- gaseous InMe2(hfac), name: (hexafluoroacetylacetonato)dimethylindium: G0W0@ωB97X-D3(BJ)//ωB97X-D3(BJ) (remark: not checked against measurements) binding energy of occupied level 26 counted down from the HOMO, degenerate levels counted once 24.6 eV, binding energy of occupied level 27 counted down from the HOMO, degenerate levels counted once 25.0 eV, binding energy of occupied level 28 counted down from the HOMO, degenerate levels counted once 25.7 eV, binding energy of occupied level 29 counted down from the HOMO, degenerate levels counted once 32.8 eV, binding energy of occupied level 30 counted down from the HOMO, degenerate levels counted once 38.3 eV, binding energy of occupied level 31 counted down from the HOMO, degenerate levels counted once 41.0 eV
- gaseous GaCl2(iPr-amd), name: dichloro(N,N'-diisopropylacetamidinato)gallium: G0W0@ωB97X-D3(BJ)//ωB97X-D3(BJ) (remark: not checked against measurements) binding energy of occupied level 26 counted down from the HOMO, degenerate levels counted once 26.3 eV, binding energy of occupied level 27 counted down from the HOMO, degenerate levels counted once 26.3 eV, binding energy of occupied level 28 counted down from the HOMO, degenerate levels counted once 26.4 eV, binding energy of occupied level 29 counted down from the HOMO, degenerate levels counted once 27.6 eV, binding energy of occupied level 30 counted down from the HOMO, degenerate levels counted once 30.0 eV